Simulation summary

Within GGA-PBEsol, Ga3AlN3As (P3m1, trigonal) (remark: doubtful) is found to have an average DOS within approximately ±0.4 eV of the Fermi level of 0.114 states/eV per atom. Within r²SCAN, nickeline (nickel monoarsenide) is found to have an average DOS within approximately ±0.4 eV of the Fermi level of 0.510 states/eV per atom. Within LDA, a neutral N vacancy (VN) in barium nitride Ba3N (P-31m, trigonal) (24-atom simulation cell) is found to have an average DOS within approximately ±0.4 eV of the Fermi level of 0.837 states/eV per atom. Within GGA-PBEsol, Fe3Sn (Fm-3m) is found to have an average DOS within approximately ±0.4 eV of the Fermi level of 0.878 states/eV per atom, a spin polarisation near the Fermi level of -35.65 % and a maximum site-projected spin moment of 2.586 μ_B. Experiment gives Fe3Sn (D0_19, P63/mmc) an ordered moment of 2.27 μB (for Fe, 77 K). Within r²SCAN, a neutral Te vacancy (VTe) (next to 3 Nb) in niobium tungsten telluride NbWTe4 (P-6m2, hexagonal) (24-atom simulation cell) is found to have an average DOS within approximately ±0.4 eV of the Fermi level of 0.229 states/eV per atom. Within r²SCAN, Cl incorporated on the O sublattice (Cl_O) (next to 1 Ta and 2 V) in tantalum vanadium oxide TaVO4 (Cmmm, orthorhombic) (Cl doping level: 25%) is found to have an average DOS within approximately ±0.4 eV of the Fermi level of 0.315 states/eV per atom, a spin polarisation near the Fermi level of 83.64 %, a total spin magnetic moment of the cell of 3 μ_B and a maximum site-projected spin moment of 1.944 μ_B. PdPt3SiGe3 (I4mm, tetragonal) was studied in PW91, where its average DOS within approximately ±0.4 eV of the Fermi level equals 0.209 states/eV per atom. Hf substituting for Zr in ZrN (P63/mmc) (5.56% Hf) was studied in GGA-PBE, where its average DOS within approximately ±0.4 eV of the Fermi level equals 0.263 states/eV per atom. Within GGA-PBEsol, ZrW2 (Fd-3m) is found to have an average DOS within approximately ±0.4 eV of the Fermi level of 0.484 states/eV per atom. Within r²SCAN+D3(BJ), the cesium cadmium arsenide CsCd4As3 (C2/m, monoclinic) is found to have an average DOS within approximately ±0.4 eV of the Fermi level of 0.044 states/eV per atom. the titanium molybdenum sulfide TiMoS4 (P-6m2, hexagonal) was studied in optB88-vdW (remark: doubtful), where its average DOS within approximately ±0.4 eV of the Fermi level equals 0.199 states/eV per atom. Within optB88-vdW, Mo2VReS8 (Pmm2) is found to have an average DOS within approximately ±0.4 eV of the Fermi level of 0.442 states/eV per atom. IrInBi intermetallic (F-43m, cubic) was studied in LDA, where its average DOS within approximately ±0.4 eV of the Fermi level equals 0.469 states/eV per atom. S incorporated on the N sublattice (SN) (next to 2 Mo and 4 Ti) in titanium molybdenum nitride Ti4MoN5 (C2/m, monoclinic) (1/15 substitution) was studied in LDA, where its average DOS within approximately ±0.4 eV of the Fermi level equals 0.418 states/eV per atom. Within BLYP, rock-salt columbium carbide is found to have an average DOS within approximately ±0.4 eV of the Fermi level of 0.381 states/eV per atom. Ta3NbV2N6 (P3) was studied in RPBE, where its average DOS within approximately ±0.4 eV of the Fermi level equals 0.210 states/eV per atom and its enthalpy of mixing ΔH_mix from the P-6 end members TaVN2 and TaNbN2 equals 14.02 meV atom⁻¹.